DFT results

## AgInO8S2 (C2/m), In_{i}, in the growth environment that most promotes this defect
r2SCAN with HSE06 band edges results
remark: further charges may be stable
formation energy (EF = Eg/2): 4.99 eV

## double perovskite Ca3O6Te, C_{O}, 4e site at (0.26, 0.73, 0.43), most favorable growth conditions for the defect
r2SCAN with HSE06 band edges results
formation energy (EF = Eg/2): 6.47 eV